Calculated properties

At the hybrid DFT (HSE06) level, C interstitial migration in wurtzite AlN (q = -2) (remark: In r2SCAN a form with the displaced host atom further from the guest, or the host further rearranged, lies up to 0.1 eV below the lowest compact form; this method missed its lab check) shows a migration barrier (in all three dimensions) of 1.89 eV.

At the RPA+ on r2SCAN's orbitals level, Cu interstitial migration in rhombohedral LiTaO3 (q = +2, unpaired electrons: 1) (remark: this method missed its lab check) shows a migration barrier (within the (0 0 1) plane) of 1.23 eV.

According to r2SCAN+rVV10 on a learned potential's paths, Sb interstitial migration in FePtSb6 (No. 12) (path: the easiest) has a migration barrier of 1.23 eV.

At the DFT (r2SCAN) level, the Mg–vacancy pair moving on the Ti sublattice in rutile TiO2 (q = -6) (remark: 1 of the search's elastic bands or relaxations gave no result, which could hide a lower path; The guest and the vacancy have formal charges of one sign, so they may repel, and be kept together only by the definition) shows a migration barrier (in all three dimensions) of 1.65 eV and a top of the highest hop in which the guest moves of 1.65 eV.

According to CCSD(T) embedded in RPA+, C interstitial migration in zircon-type HfSiO4 (q = -2) (remark: this method missed its lab check) has a migration barrier (along [1 0 0]) of 1.22 eV.

At the HSE06 on a learned potential's paths level, Mg vacancy migration in brannerite-type MgV2O6 (No. 12) (ion charge: 2, path: the easiest) shows a migration barrier of 1.08 eV.

According to r2SCAN on a learned potential's paths, Rh vacancy migration in tetragonal Heusler Rh2CoSb (path: the easiest) has a migration barrier of 2.02 eV.

According to hybrid DFT (HSE06), the F–vacancy pair moving on the O sublattice in α-quartz SiO2 (q = +1) (remark: r2SCAN's barrier changed by +0.31 eV from the smaller supercell to the larger, so it may not be converged in the cell's size; The r2SCAN search in 72 sites also met a path whose top is at only about 4.1 eV; At the highest saddle the closed shell isn't the lowest electronic state; this method missed its lab check) has a migration barrier (in all three dimensions) of 5.08 eV.

At the DFT (r2SCAN) level, the La–vacancy pair moving on the Hf sublattice in monoclinic HfO2 (q = -5) (remark: this method missed its lab check) shows a migration barrier (along [0 0 1]) of 3.04 eV.

According to r2SCAN on a learned potential's paths, Zn migration by the vacancy mechanism in inverse spinel Zn2SnO4 (Imma) (charge: 2, path: the easiest) has a migration barrier of 0.19 eV.

According to DFT (r2SCAN), Mo interstitial migration in tetragonal SrTiO3 (q = +6) (remark: In r2SCAN a form with the displaced host atom further from the guest, or the host further rearranged, lies up to 0.1 eV below the lowest compact form; this method missed its lab check) has a migration barrier (in all three dimensions) of 3.28 eV.

According to hybrid DFT (HSE06), Br interstitial migration in zircon-type ZrSiO4 (q = -1) (remark: In r2SCAN a form with the displaced host atom further from the guest, or the host further rearranged, lies up to 1.1 eV below the lowest compact form) has a migration barrier (along [0 0 1]) of 0.15 eV.

At the hybrid DFT (HSE06) level, Ar migration by the interstitial mechanism in ZnTe (F-43m) (zinc-blende, charge 0) shows a migration barrier (in all three dimensions) of 0.91 eV.

At the RPA+ on r2SCAN's orbitals level, As migration by the interstitial mechanism in ZnSe (zinc-blende, charge -1) (remark: In r2SCAN, at the highest saddle, a mostly filled level lies 0.18 eV above the host's conduction edge, so with that method's gap the defect may not hold this charge there; this method missed its lab check) shows a migration barrier (in all three dimensions) of 0.76 eV.

According to hybrid DFT (HSE06), Mn interstitial migration in ordered zinc-blende SiGe (q = 0, unpaired electrons: 3) has a migration barrier (in all three dimensions) of 0.60 eV.

At the DFT (r2SCAN) level, Ti migration by the interstitial mechanism in GaN (P63mc) (wurtzite, charge +2, unpaired electrons: 2) (remark: If the spin changes on the way, to 0 unpaired electrons, the barrier in r2SCAN could be as low as 1.26 eV; If the spin changes on the way, to 0 unpaired electrons, the barrier in HSE06 could be as low as 1.52 eV) shows a migration barrier (within the (0 0 1) plane) of 1.94 eV and a upper bound on the migration barrier (in all three dimensions) of 2.12 eV.

According to RPA+ on r2SCAN's orbitals, F vacancy migration in rock-salt LiF (q = +1) has a migration barrier (one hop, over the shortest distance, 2.82 Å) of 0.85 eV.

According to hybrid DFT (HSE06), Ta migration by the vacancy mechanism in ZrO2 (P21/c) (monoclinic, on Zr's site, paired with a vacancy of Zr, charge -3) has a migration barrier (along [0 0 1]) of 3.32 eV and a top of the highest hop in which the guest moves of 2.30 eV.

At the DFT (r2SCAN) level, Rb migration by the vacancy mechanism in RbI (rock-salt, charge -1) shows a migration barrier (one hop, over the shortest distance, 5.23 Å) of 0.59 eV.

According to DFT (r2SCAN), the N–vacancy pair moving on the O sublattice in tetragonal SnO (q = +1) has a migration barrier (within the (0 0 1) plane) of 1.16 eV and a top of the highest hop in which the guest moves of 1.16 eV.

According to hybrid DFT (HSE06), N interstitial migration in bixbyite Y2O3 (q = -3) (remark: In r2SCAN a form with the displaced host atom further from the guest, or the host further rearranged, lies up to 0.3 eV below the lowest compact form) has a migration barrier (in all three dimensions) of 2.13 eV.

According to RPA+ on HSE06's orbitals, Co migration by the interstitial mechanism in Ga2O3 (β-phase, charge +3) (remark: r2SCAN's barrier changed by -0.31 eV from the smaller supercell to the larger, so it may not be converged in the cell's size; At the highest saddle the closed shell isn't the lowest electronic state; If the spin changes on the way, to 4 unpaired electrons, the barrier in r2SCAN in the smaller cell could be as low as 1.05 eV; In r2SCAN, in the smaller cell, this record's own spin lies at only 0.96 eV at the highest saddle of the path with 4 unpaired electrons; If the spin changes on the way, to 2 unpaired electrons, the barrier in r2SCAN could be as low as 0.83 eV; If the spin changes on the way, to 2 unpaired electrons, the barrier in HSE06 could be as low as 0.78 eV; In r2SCAN, in the smaller cell, this record's own spin lies at only 0.80 eV at the highest saddle of the path with 2 unpaired electrons; r2SCAN's value in the smaller cell, where this and the later corrections are taken, differs from the larger cell's by 0.31 eV; this method missed its lab check) has a migration barrier (along [0 1 0]) of 1.82 eV.

At the RPA+ on HSE06's orbitals level, B interstitial migration in 4H-SiC (q = +1) (remark: this method missed its lab check) shows a migration barrier (within the (0 0 1) plane) of 0.90 eV.

According to RPA+ on HSE06's orbitals, Zn migration by the vacancy mechanism in BAs (zinc-blende, on B's site, paired with a vacancy of B, charge -4) (remark: The guest and the vacancy have formal charges of one sign, so they may repel, and be kept together only by the definition; In r2SCAN a form with the empty site further from the guest, or the host further rearranged, lies up to 0.2 eV below the lowest compact form; The r2SCAN search in 216 sites also met a path whose top is at only about 3.1 eV; this method missed its lab check) has a migration barrier (in all three dimensions) of 3.92 eV.

At the CCSD(T) embedded in RPA+ level, O vacancy migration in rhombohedral YOF (q = +2) (remark: not checked against measurements) shows a migration barrier (one hop, over the shortest distance, 2.78 Å) of 0.92 eV.

At the DFT (r2SCAN) level, Cu interstitial migration in orthorhombic Si2N2O (q = 0, unpaired electrons: 1) shows a migration barrier (along [0 0 1]) of 0.28 eV and a upper bound on the migration barrier (within the (1 0 0) plane) of 2.96 eV.

At the DFT (r2SCAN) level, the In–vacancy pair moving on the Mo sublattice in bcc Mo shows a migration barrier (in all three dimensions) of 1.70 eV, a top of the highest hop in which the guest moves of 0.55 eV, an activation energy of diffusion of 4.15 eV, a vacancy formation energy of 3.07 eV and a solute-vacancy binding energy (positive if they attract) of 0.61 eV.

At the CCSD(T) embedded in RPA+ level, Sn interstitial migration in diamond-cubic Si (q = +2) (remark: In earlier runs, with structures that HSE06 relaxed itself, its barrier was 1.37 eV, so r2SCAN's may not suit this or the later methods; The program warned of gap_may_close) shows a migration barrier (in all three dimensions) of 1.13 eV.

At the HSE06 on a learned potential's paths level, Sc vacancy migration in ScGa3N4 (No. 8) (ion charge: 3, path: the easiest) shows a migration barrier of 1.04 eV.

According to hybrid DFT (HSE06), Ni interstitial migration in fluorite-type CaF2 (q = +2, unpaired electrons: 2) has a migration barrier (in all three dimensions) of 2.01 eV.

According to DFT (r2SCAN), Nb migration by the vacancy mechanism in Pt (Fm-3m) (fcc, on Pt's site, paired with a vacancy of Pt) (remark: The lowest form has the vacancy as far from the guest as the definition allows, so they may repel, and be kept together only by the definition) has a migration barrier (in all three dimensions) of 2.20 eV, a top of the highest hop in which the guest moves of 2.20 eV, an activation energy of diffusion of 2.74 eV, a vacancy formation energy of 0.58 eV and a solute-vacancy binding energy (positive if they attract) of 0.04 eV.

At the RPA+ on r2SCAN's orbitals level, B interstitial migration in zinc-blende AlAs (q = +1) shows a migration barrier (in all three dimensions) of 0.42 eV.